First-principles data

Task: estimate the r2SCAN+rVV10 result for NiPSe3 [C2/m, no. 12].
Answer: 46 component of the elastic stiffness tensor in Voigt notation -1.9 GPa

Q: What does DFT (r2SCAN) give for Lu3IrO7 [P21/m, no. 11]?
A: The 11 component of the elastic stiffness tensor in Voigt notation is 319 GPa, the 12 component of the elastic stiffness tensor in Voigt notation is 116 GPa, the 13 component of the elastic stiffness tensor in Voigt notation is 105 GPa, the 22 component of the elastic stiffness tensor in Voigt notation is 320 GPa, the 23 component of the elastic stiffness tensor in Voigt notation is 102 GPa and the 33 component of the elastic stiffness tensor in Voigt notation is 258 GPa.

Task: estimate the r2SCAN+U result for MnGaAlO4 [Cmcm, no. 63].
Answer: 44 component of the elastic stiffness tensor in Voigt notation 38.2 GPa, 55 component of the elastic stiffness tensor in Voigt notation 21.0 GPa and 66 component of the elastic stiffness tensor in Voigt notation 53.6 GPa

Task: estimate the DFT (r2SCAN) result for RbAu [Pm-3m].
Answer: 11 component of the elastic stiffness tensor in Voigt notation 25.5 GPa, 12 component of the elastic stiffness tensor in Voigt notation 11.3 GPa and 44 component of the elastic stiffness tensor in Voigt notation 10.8 GPa

Task: estimate the DFT (r2SCAN) result for CaGa2(SeO3)4 [P-1, no. 2].
Answer: 45 component of the elastic stiffness tensor in Voigt notation 8.0 GPa, 46 component of the elastic stiffness tensor in Voigt notation -0.8 GPa and 56 component of the elastic stiffness tensor in Voigt notation 6.1 GPa

Q: What does DFT (r2SCAN) give for Y4GeSe2S [P2/m, no. 10]?
A: The 44 component of the elastic stiffness tensor in Voigt notation is 67.5 GPa, the 55 component of the elastic stiffness tensor in Voigt notation is 67.7 GPa, the 66 component of the elastic stiffness tensor in Voigt notation is 53.7 GPa, the 15 component of the elastic stiffness tensor in Voigt notation is -22.5 GPa, the 25 component of the elastic stiffness tensor in Voigt notation is 21.4 GPa and the 35 component of the elastic stiffness tensor in Voigt notation is 0.5 GPa.

Q: What does DFT (r2SCAN) give for Mg4Ag2ZnGa2 [P-1]?
A: The 45 component of the elastic stiffness tensor in Voigt notation is 3.0 GPa, the 46 component of the elastic stiffness tensor in Voigt notation is -2.1 GPa and the 56 component of the elastic stiffness tensor in Voigt notation is 8.1 GPa.

Q: What does r2SCAN+U give for ilmenite-type MnGeO3 [R-3]?
A: The 11 component of the elastic stiffness tensor in Voigt notation is 344 GPa, the 12 component of the elastic stiffness tensor in Voigt notation is 154 GPa, the 13 component of the elastic stiffness tensor in Voigt notation is 106 GPa, the 33 component of the elastic stiffness tensor in Voigt notation is 264 GPa, the 44 component of the elastic stiffness tensor in Voigt notation is 46.6 GPa and the 14 component of the elastic stiffness tensor in Voigt notation is 14.2 GPa.

Q: What does DFT (r2SCAN) give for CaAu6Ga [P4/mmm, no. 123] (remark: elastically unstable)?
A: The 11 component of the elastic stiffness tensor in Voigt notation is 104 GPa, the 12 component of the elastic stiffness tensor in Voigt notation is 109 GPa, the 13 component of the elastic stiffness tensor in Voigt notation is 92.6 GPa, the 33 component of the elastic stiffness tensor in Voigt notation is 136 GPa, the 44 component of the elastic stiffness tensor in Voigt notation is 31.7 GPa and the 66 component of the elastic stiffness tensor in Voigt notation is 32.3 GPa.

Task: estimate the DFT (r2SCAN) result for VPd3Pt4 [C2/m, no. 12].
Answer: 44 component of the elastic stiffness tensor in Voigt notation 126 GPa, 55 component of the elastic stiffness tensor in Voigt notation 80.1 GPa, 66 component of the elastic stiffness tensor in Voigt notation 123 GPa, 15 component of the elastic stiffness tensor in Voigt notation -23.4 GPa, 25 component of the elastic stiffness tensor in Voigt notation -6.1 GPa and 35 component of the elastic stiffness tensor in Voigt notation 19.1 GPa

Q: What does DFT (r2SCAN) give for Sc3RuGa3Ge2 [P-62m, no. 189]?
A: The 11 component of the elastic stiffness tensor in Voigt notation is 179 GPa, the 12 component of the elastic stiffness tensor in Voigt notation is 54.2 GPa, the 13 component of the elastic stiffness tensor in Voigt notation is 78.8 GPa, the 33 component of the elastic stiffness tensor in Voigt notation is 203 GPa and the 44 component of the elastic stiffness tensor in Voigt notation is 84.3 GPa.

Q: What does r2SCAN+U give for Ba5Ho8Mn4O21 [I4/m]?
A: The 16 component of the elastic stiffness tensor in Voigt notation is 6.7 GPa.